Computed values

- Ag3In2 (space group P-3m1): r2SCAN shear modulus of elasticity 21.7 GPa, Young modulus 59.4 GPa, Poisson's ratio 0.37, theoretical density 8.71 g cm⁻³, bulk modulus 74.4 GPa, universal anisotropy 2.9
- WIr5 (space group Cmmm): r2SCAN shear modulus of elasticity 223 GPa, Young modulus 557 GPa, Poisson's ratio 0.25, theoretical density 22 g cm⁻³, bulk modulus 368 GPa, universal anisotropy 0.22
- TeSe2 (space group C2/m): r2SCAN+rVV10 shear modulus of elasticity 9.0 GPa, Young modulus 23.8 GPa, Poisson's ratio 0.32, theoretical density 4.92 g cm⁻³, bulk modulus 19.3 GPa, universal anisotropy 6.7
- RuPtAl2 (space group P4/mmm): r2SCAN shear modulus of elasticity 124 GPa, Young modulus 313 GPa, Poisson's ratio 0.26, theoretical density 10.7 g cm⁻³, bulk modulus 221 GPa, universal anisotropy 0.07
- Ca2LaBiO6 (space group R-3): r2SCAN shear modulus of elasticity 57.3 GPa, Young modulus 147 GPa, Poisson's ratio 0.28, theoretical density 5.65 g cm⁻³, bulk modulus 112 GPa, universal anisotropy 0.21
- Sr8N4S (space group F-43m): r2SCAN+rVV10 shear modulus of elasticity 9.1 GPa, Young modulus 25.5 GPa, Poisson's ratio 0.40, theoretical density 3.68 g cm⁻³, bulk modulus 43.1 GPa, universal anisotropy 7.8
- tricobalt tetraselenide (space group C2/m): r2SCAN shear modulus of elasticity 49.9 GPa, Young modulus 125 GPa, Poisson's ratio 0.25, theoretical density 6.93 g cm⁻³, bulk modulus 78.2 GPa, universal anisotropy 0.67 [experiment: Co3Se4 (bornhardtite, Fd-3m): density = 6.17 g/cm³]
- YTiF7 (space group P21/c): r2SCAN shear modulus of elasticity 38.0 GPa, Young modulus 93.2 GPa, Poisson's ratio 0.23, theoretical density 3.62 g cm⁻³, bulk modulus 55.4 GPa, universal anisotropy 1.7
- chalcopyrite cadmium tin diarsenide (space group I-42d): r2SCAN+rVV10 shear modulus of elasticity 25.3 GPa, Young modulus 66.3 GPa, Poisson's ratio 0.31, theoretical density 5.66 g cm⁻³, bulk modulus 57.7 GPa, universal anisotropy 0.80 [experiment: Young's modulus = 75 GPa, density = 5.72 g/cm³ (chalcopyrite)]
- Cu2FeGeS4 (space group Pmn21): r2SCAN shear modulus of elasticity 33.5 GPa, Young modulus 88.3 GPa, Poisson's ratio 0.32, theoretical density 4.31 g cm⁻³, bulk modulus 80.9 GPa, universal anisotropy 0.31 [experiment: Cu2FeGeS4 (tetragonal, I-42m): density = 4.25 g/cm³ (experimental density)]
- silver(I) nitrate phase II: r2SCAN shear modulus of elasticity 8.7 GPa, Young modulus 24.0 GPa, Poisson's ratio 0.39, theoretical density 4.44 g cm⁻³, bulk modulus 31.7 GPa, universal anisotropy 0.84 [experiment: density = 4.352 g/cm³ (given as specific gravity), bulk modulus = 28.8 GPa]
- Tb2Ni2In (space group P4/mbm): r2SCAN shear modulus of elasticity 39.4 GPa, Young modulus 103 GPa, Poisson's ratio 0.31, theoretical density 9.23 g cm⁻³, bulk modulus 88.1 GPa, universal anisotropy 0.41